Computed values

r²SCAN gives a Ga atom (bonded to 4 O; 3.16 Å from the defect) at an O vacancy (charge +2; the missing O was bonded to 2 In and 2 Zn; nearest metals Zn at 2.1 Å, In at 2.3 Å, In at 2.4 Å, Zn at 2.6 Å and Ga at 3.2 Å) in amorphous-phase InGaZnO4 (remark: not checked against measurements; a learned potential made the glass; without the cell's charged background, about 0.2 eV higher per unit of positive charge; with the core hole its sign may differ) a Ga 1s XPS binding energy shift (initial-state approximation) referenced to the mean of all Ga sites in the defect-free film of 0.27 eV and an initial-state gallium 1s core-electron binding energy minus that of the same atom without the defect of 0.47 eV.